Crystal  Symmetry  System  Method  Result
L12 Pd₃Sn  Pm3̄m  on the lattice of Pd3Ga  GGA-PBE  nearest-neighbor distance averaged over all atoms 2.773 Å; average distance from the Sn site to its 12 nearest neighbors 2.773 Å
SnHgSeTe  -  two-dimensional crystal  rev-vdW-DF2  nearest-neighbor distance averaged over all atoms 2.899 Å; vertical height h between the lowest and highest atoms 10.04 Å; unit-cell edge length a 4.166 Å; average distance from the Hg site to its 3 nearest neighbors 2.944 Å
AlF3  R-3c  on the lattice of FeF3  r²SCAN  nearest-neighbor distance averaged over all atoms 1.833 Å; average distance from the Al site to its 6 nearest neighbors 1.833 Å
CoNiGeSi  P2₁  +2% biaxial strain in the (001) plane, other dimensions held  GGA-PBEsol  nearest-neighbor distance averaged over all atoms 2.354 Å; shortest bond length from Co to its first coordination sphere 2.313 Å; longest Co bond length in the first coordination shell 2.855 Å
Mo₂ReS₃Se₃  -  two-dimensional crystal, +1% biaxial strain in its plane  GGA-PBE  nearest-neighbor distance averaged over all atoms 2.445 Å; vertical height h between the lowest and highest atoms 3.359 Å; shortest bond length from Re to its first coordination sphere 2.409 Å; longest Re bond length in the first coordination shell 2.545 Å
ordered Ta₀.₇₅Nb₀.₂₅C  Cmmm  +3% biaxial strain in the (001) plane, other dimensions held  GGA-PBEsol  nearest-neighbor distance averaged over all atoms 2.254 Å; shortest bond length from Nb to its first coordination sphere 2.268 Å; longest Nb bond length in the first coordination shell 2.297 Å
AuAgCd₆  R3̄m  on the lattice of AuAgIn6  GGA-PBE  nearest-neighbor distance averaged over all atoms 2.966 Å; average first-shell bond length around the Cd site 3.208 Å
NbSbBr  P3m1  +1% biaxial strain in the (0001) plane, other dimensions held  PBE+D3(BJ)  nearest-neighbor distance averaged over all atoms 2.745 Å; shortest bond length from Sb to its first coordination sphere 2.966 Å; longest Sb bond length in the first coordination shell 3.276 Å